{"formula": "La6MoO12", "sg": "R-3", "xc": "r²SCAN+U", "magnetic moment [μB/atom]": 0.00}
{"formula": "Lu2Zr2O7", "sg": "C2/m", "case": "(110) surface", "xc": "r²SCAN+rVV10", "surface energy [J/m2]": 1.46}
{"formula": "MgRh3", "sg": "Imm2", "xc": "revTPSS", "volume [Å³/atom]": 14.0}
{"formula": "zircon-type AsO4Sc", "sg": "I41/amd", "xc": "HSE06 hybrid DFT", "remark": "without LO-TO splitting", "highest zone-center phonon [cm-1]": 930}
{"formula": "FeIrO4", "sg": "I41md", "xc": "r²SCAN+rVV10", "magnetic moment [μB/atom]": 0.00}
{"formula": "O8Ru2Sr", "sg": "R-3", "xc": "r2SCAN meta-GGA", "formation energy [eV/atom]": -1.28}
{"formula": "Ga4SnSb2Se", "sg": "I-42m", "case": "P on Se's site", "xc": "a hydrogen-like model (on r²SCAN+rVV10's band mass)", "remark": "a hydrogen-like estimate", "defect's acceptor level, above the valence-band top [eV]": 0.02, "defect's deepest level, from the nearer band edge [eV]": 0.02}
{"formula": "Ag5Hg", "sg": "Cmmm", "xc": "r²SCAN+rVV10", "formation energy [eV/atom]": -0.01}
{"formula": "MoO5P", "sg": "P4/n", "xc": "r²SCAN+U+rVV10", "theoretical band gap [eV]": 2.05}
{"formula": "MnP-type PdSi", "sg": "Pnma", "case": "dilute Bi solute", "xc": "r2SCAN meta-GGA", "heat of solution of Bi [eV]": 1.84, "heat of solution of Bi at saturation [eV]": 1.84, "change of volume by one atom of Bi [Å³]": 14.3}
{"formula": "Cu2GeHgSe2Te2", "sg": "C2", "xc": "HSE06 hybrid DFT", "theoretical least direct gap [eV]": 0.42, "theoretical band gap with spin-orbit coupling [eV]": 0.30}
{"formula": "Al2Fe3V", "sg": "Cmmm", "xc": "r2SCAN meta-GGA", "volume [Å³/atom]": 12.0}
{"formula": "(10-10)-oriented N2NbY surface", "sg": "P63/mmc", "xc": "r2SCAN meta-GGA", "surface energy [J/m2]": 2.07}
{"formula": "Ge2NiPt", "sg": "P21/m", "xc": "r2SCAN meta-GGA", "volume [Å³/atom]": 14.9}
{"formula": "LiRu8Si16", "sg": "C2/m", "case": "without spin polarization", "xc": "r2SCAN meta-GGA", "volume [Å³/atom]": 13.7}
{"formula": "(0 0 1)-oriented Bi2Cs3In2 surface", "sg": "Immm", "xc": "RPBE", "remark": "relaxed again to a volume 15% larger than its try's", "adsorption energy of H by RPBE [eV]": 0.03, "adsorption energy of OH by RPBE [eV]": 0.19, "adsorption energy of H less that of OH by RPBE [eV]": -0.16}